Simulation summary

r2SCAN+rVV10 gives the reaction Hf(MeCp)2Me2 → Hf(MeCp)2Me* + Me* (opening one of the surface's Si-Si bonds; Hf(MeCp)2Me2 = dimethylbis(methylcyclopentadienyl)hafnium) on Si(100)-(2×1) with two H per dimer, one on each dimer atom (1.18 nm² cell) (remark: a structure isn't fully relaxed) a bond distance of the new Hf-Si bond in the final state of 2.94 angstrom and a bond distance of the new C-Si bond in the final state of 1.88 angstrom.